Calculated properties

crystal & method & remark & Ti–S bond length to the nearest neighbor (q = -1) [Å] & Bader charge of Ti for the defect in charge state -1 [e] & H–S bond length to the nearest neighbor (q = -1) [Å] & h_H above the outer atomic plane (q = -1) [Å] & Bader charge of H for the defect in charge state -1 [e] \\
\hline
Ti_Mo–H_ad complex in free-standing monolayer 2H-MoS$_{2}$ & HSE06 & the same atoms are lower as another defect; such sites, shapes and spins missed their lab check & 2.39 & 1.68 & 1.35 & 1.21 & 0.05 \\